First-principles data

D022-Ga$_3$Ti by DFT (PBEsol) → rise of the phonon-limited resistivity with temperature at 300 K 0.37 % per K
In$_3$MgSr (I$\bar{4}$m2) by DFT (PBEsol) → rise of the phonon-limited resistivity with temperature at 300 K 0.34 % per K
B27-titanium monoboride by DFT (PBEsol) → rise of the phonon-limited resistivity with temperature at 300 K 0.47 % per K
Ni$_2$BaSi (Pmmn) by DFT (PBEsol) → rise of the phonon-limited resistivity with temperature at 300 K 0.36 % per K
VSiAs (P4/nmm) by DFT (PBEsol) → rise of the phonon-limited resistivity with temperature at 300 K 0.40 % per K
CaLa3H8 (Pm-3m) by DFT (PBEsol) → rise of the phonon-limited resistivity with temperature at 300 K 0.40 % per K
Sn$_2$Y (Cmcm) by DFT (PBEsol) → rise of the phonon-limited resistivity with temperature at 300 K 0.35 % per K
AgOsSc$_2$ (Fm$\bar{3}$m) by DFT (PBEsol) → rise of the phonon-limited resistivity with temperature at 300 K 0.37 % per K
InYYbH$_2$ (I4mm) by DFT (PBEsol) → rise of the phonon-limited resistivity with temperature at 300 K 0.36 % per K
alpha-ThSi2-type lanthanum disilicide (I4$_1$/amd) by DFT (PBEsol) → rise of the phonon-limited resistivity with temperature at 300 K 0.38 % per K
La3GaCl3 (Pm-3m) by DFT (PBEsol) → rise of the phonon-limited resistivity with temperature at 300 K 0.35 % per K
Ni$_2$CeLiP$_2$ (P$\bar{3}$m1) by DFT (PBEsol) → rise of the phonon-limited resistivity with temperature at 300 K 0.37 % per K
Zn$_2$Au$_4$Ca (I4/mmm) by DFT (PBEsol) → rise of the phonon-limited resistivity with temperature at 300 K 0.34 % per K
RhLaSi (P2$_1$3) by DFT (PBEsol) → rise of the phonon-limited resistivity with temperature at 300 K 0.35 % per K
CsTi2Bi2H (P4/mmm) by DFT (PBEsol) → rise of the phonon-limited resistivity with temperature at 300 K 0.36 % per K
PdPtBi2 (P-3m1) by DFT (PBEsol) → rise of the phonon-limited resistivity with temperature at 300 K 0.34 % per K